DFT results

BiFeO3 [Cc], (111) surface; r2SCAN+U (remark: may be polar); E_surf 0.95 J m-2
ordered Sn0.75Ge0.25O2 [Immm, orthorhombic], (0 1 1) face; r²SCAN; E_surf 1.35 J m-2
LuBO3 [C2/c, monoclinic], (1 1 0) face; r²SCAN; E_surf 0.99 J m-2
ZnAl6Si2 [C2/m, monoclinic], (1 1 -1) face; r2SCAN+rVV10; E_surf 0.98 J m-2
HfCuSi2 [P4/nmm, tetragonal], (1 1 1) face; PBEsol; E_surf 1.84 J m-2
SiO2 [R32], (11-20) surface; r²SCAN; E_surf 1.20 J m-2 [experiment: SiO2 (quartz, P3121): surface energy = 0.76 J/m² (single crystal, (11-20) face, 298 K, double cantilever cleavage)]
AgMg2AlS4 [I-42m], (101) surface; r²SCAN; E_surf 0.66 J m-2
Ti2Ni [Fd-3m], (331) surface; r²SCAN; E_surf 2.24 J m-2